Calculated properties

Formula; Space group; Case; Theory; Remark; Result
KAuBrI; R3m; 1.5 GPa; GLLB-SC; doubtful; hole mass (harmonic mean over directions) 0.210 m_e
Ge₄SSeTe₂; -; freestanding sheet; DFT (LDA); -; hole mass (harmonic mean over directions) 0.394 m_e
lithium tantalum niobium oxide Li₂TaNbO₆; P4/m; -; DFT-PBE; doubtful; hole mass (harmonic mean over directions) 1.802 m_e
lanthanum bismuth aluminum oxide LaBiAl₂O₆; P4₂/mcm; (001) plane strained biaxially by -3%, remaining dimensions unchanged; DFT-r2SCAN; -; "hole mass (harmonic mean over directions) 0.612 m_e; energy relative to the unstrained cell 32.42 meV/atom; mean in-plane stress, positive in tension -16.86 GPa"
LiGaSTe; Aem2; -; DFT-PBE; doubtful; hole mass (harmonic mean over directions) 0.807 m_e
Pb2STe; C2/m; +1.5% uniaxial strain along [001]; DFT-PBEsol; -; "hole mass (harmonic mean over directions) 0.122 m_e; energy relative to the unstrained cell 1.094 meV/atom; uniaxial stress, positive in tension 0.813 GPa"
Sc₂Se₂Te; R3m; -; PBE+D2; doubtful: the gap is so narrow that the bands may be inverted; hole mass (harmonic mean over directions) 0.388 m_e
magnesium cadmium beryllium telluride MgCd₂BeTe₄; Cm; -; DFT-PBE; -; hole mass (harmonic mean over directions) 0.257 m_e
Zn₆S₅Se; P3m1; ε_biax = -1.5% in the (0001) plane; DFT-PBEsol; -; "hole mass (harmonic mean over directions) 0.397 m_e; energy relative to the unstrained cell 4.701 meV/atom; mean in-plane stress, positive in tension -2.408 GPa"
Sc2Ge2Te5; P-3m1; -; DFT (LDA); -; hole mass (harmonic mean over directions) 0.814 m_e
Al₄PAs₂Sb; Pmm2; -; rSCAN; -; hole mass (harmonic mean over directions) 0.349 m_e
indium gallium aluminum nitride In₃GaAlN₅; R3m; -; DFT-PBEsol; doubtful: the gap is so narrow that the bands may be inverted; hole mass (harmonic mean over directions) 0.124 m_e